1. ZnGaInO4 (No. 10), As(i) diffusion, with its cations ordered, path: the lowest for long-range travel along one line, charge +3: PBEsol (remark: not checked against measurements) activation energy for migration 1.27 eV
2. single Cu adatom on Si-substituted Ru(0001) (Si in 1/4 of the top layer): PBEsol (remark: the same calculation in r2SCAN+rVV10 missed its lab check on metal adatoms; the added element's arrangement is assumed) E_ads (vs. isolated atom, negative = bound) -3.407 eV
3. Zr(NMe2)4 adsorbed on bare Ir(111), molecular adsorbate, areal density 0.98 nm⁻²: r2SCAN+rVV10 (remark: this method missed its lab check) adsorption energy, negative when adsorption is favourable -4.20 eV
4. beta-Si3N4 (P63/m), B on Si's site next to a vacancy of N, charge +1, spin 1/2, on the N site with 3 Si at a mean 1.73 Å, about Cs symmetry, nucleus: N with 3 Si at 1.70 to 1.75 Å, 1.7 Å from the atom with the most spin, mean of 2 alike: HSE06 (remark: this charge is never the stable one) ¹⁴N isotropic hyperfine coupling constant 7.41 MHz, b(¹⁴N) in A∥ = a + 2b 1.99 MHz, ¹⁴N nuclear quadrupole coupling constant -2.28 MHz, asymmetry parameter η 0.23, net unpaired spin inside the atomic Voronoi polyhedron 0.037 electrons, s-projected spin magnetization within the atom's PAW sphere 0.003 electrons
5. gaseous SnCl4(NH3), name: amminetetrachlorotin: ωB97M-V//ωB97X-D3(BJ) Cl 3p weight in the excess-electron MO of the relaxed anion 48 %, Sn 5s weight in the excess-electron MO of the relaxed anion 31 %, Sn 5p weight in the excess-electron MO of the relaxed anion 17 %, excess-electron orbital RMS radius (optimised anion) 2.3 angstrom
6. HI adsorbed on Si-terminated ZrSi2(021) (axes c < a < b): optB88-vdW//rev-vdW-DF2 (remark: the same calculation in rev-vdW-DF2 missed its lab check) surface binding energy of the adsorbate, E_b (negative if bound) -0.50 eV
7. In-Ga-Zn oxide (amorphous, 5:1:6 metal atomic ratio), In atom (neighbours O at 2.10, 2.13, 2.17, 2.20 and 2.22 Å; nearest metal Zn at 2.99 Å; 2.16 Å from the defect) at an O vacancy holding one H (charge 0; as H on metal; the missing O was bonded to 1 In and 3 Zn; nearest metals Zn at 1.9 Å, Zn at 2.0 Å, In at 2.2 Å, Zn at 2.2 Å and Zn at 3.1 Å): LAK on r2SCAN geometries (remark: a learned potential made the glass; it may ionize in a larger cell; this form is never the stable one in HSE06) s-projected atomic spin population (PAW sphere) 0.004 electrons, p component of the local spin magnetization in the PAW sphere 0.002 electrons, n_d↑ − n_d↓ in the atom's PAW sphere 0.002 electrons
8. hydrogen-terminated silicon (110) surface with one H atom on each topmost Si, reaction Si-H* + AsH3 → Si-AsH2* + H2, A = 1.25 nm², P = 10 Pa: transition-state theory on ωB97M-V//r2SCAN+rVV10 (remark: not checked against measurements) log10 k in s⁻¹ for the product desorption step at 250 °C 12.0